Simulation summary

Formula	Space group	Method	Remark	Energy difference ΔE with respect to the Pm phase [meV/atom]
wurtzite Si0.5Ge0.5	-	PBE+D2	doubtful: it includes the strain energy of another functional's geometry	13.32
2H-GeC	-	rSCAN	doubtful: it includes the strain energy of another functional's geometry	-456.4
tetragonal NbTaNa2O6	P4/mmm	DFT-PBE	doubtful: it includes the strain energy of another functional's geometry	5.61
zinc-blende Si0.5Sn0.5	-	GFN1-xTB (tight binding)	-	177.8